According to r²SCAN+SOC, a tantalum substitutional on indium (Ta_In) in fluorite-type PtIn₂ (1 out of 16) has a substitution energy of 0.76 eV. According to HSE, Ta substituting for Hf in HfPt2Ni [P4/mmm] (1 in 8) has a substitution energy of 2.15 eV. At the rVV10 level, Pd substituting for Ta (site 1 of 3) in TaSe2 [P-6m2] (1 in 16) (remark: doubtful: the cells may differ in a second way, such as a distortion that only some of them made, so their differences needn't come from the stated change) shows a substitution energy of 1.51 eV. According to GGA-PBEsol, a gold substitutional on iridium (Au_Ir) in A15 V₃Ir [No. 223] (1 out of 8) has a substitution energy of 1.62 eV. At the GGA-PBEsol level, a silver substitutional on platinum (Ag_Pt) (next to 4 Mg and 8 Pt) in MgPt₆Bi [No. 123] (1 out of 24) shows a substitution energy of 0.53 eV. At the r²SCAN+rVV10 level, a copper substitutional on tungsten (Cu_W) in WAl₅ [No. 182] (1 out of 6) shows a substitution energy of 1.99 eV. At the SevenNet-0 (machine-learned potential) level, a strontium substitutional on barium (Sr_Ba) in double perovskite Ba₂MgUO₆ (1 out of 8) shows a substitution energy of 0.22 eV. At the r²SCAN level, a cadmium substitutional on aluminum (Cd_Al) (site 2 of 2) in Ga₂Al₃P₅ [No. 5] (1 out of 9) shows a substitution energy of 2.30 eV. At the r²SCAN level, an antimony substitutional on phosphorus (Sb_P) in BaIrP [No. 198] (1 out of 16) shows a substitution energy of 1.02 eV. According to r²SCAN, a gold substitutional on tin (Au_Sn) in BaSn₃O₄ [No. 190] (1 out of 12) has a substitution energy of 3.90 eV. At the PET-OMat-S (machine-learned potential) level, a ruthenium substitutional on chromium (Ru_Cr) in cubic Laves phase NbCr₂ (1 out of 16) shows a substitution energy of -0.02 eV. According to HSE, Mo substituting for In in zinc-blende InAs [F-43m] (1 in 16) (remark: doubtful: it includes the strain energy of another functional's geometry) has a substitution energy of 3.15 eV.